Computed values

crystal & space group & system & method & remark & result \\
\hline
Li2CdSiS2Se2 & C2 & - & HSE & - & ΔE$_f$ -1.0 eV/atom \\
Tl$_2$TeCl$_4$Br$_2$ & I4/mmm & - & DFT-LDA & - & calculated E$_g$ (direct) 2.175 eV \\
InGeO$_3$ & P$\bar{3}$1m & - & GGA-PBEsol & - & Debye temperature (elastic) 388.4 K \\
hexagonal YSi$_2$ & - & under +1.12% shear between [1$\bar{1}$00] and [11$\bar{2}$0] & DFT-LDA & doubtful: the k-mesh, or the interpolation on it, may be too coarse & energy difference ΔE with respect to the unstrained lattice -0.362 meV/atom; shearing stress (τ) -0.422 GPa \\
Rh$_2$CoFe$_5$ & I4/mmm & - & r²SCAN & - & V/N 13 Å^3/atom \\
Ni9ZnAs2 & P4/mmm & - & GGA-PBEsol & - & calculated band gap E$_g$ 0.0 eV \\
Bi$_2$LaO$_4$Cl & P4/mmm & (001) biaxial strain, ε = -0.5% & r²SCAN & - & V/N 18 Å^3/atom \\
Bi$_2$Ca$_5$O$_2$ & P4/mmm & (001)-plane biaxial strain: +3.6%, cell clamped out of plane & GGA-PBEsol & - & calculated band gap E$_g$ 0.9 eV \\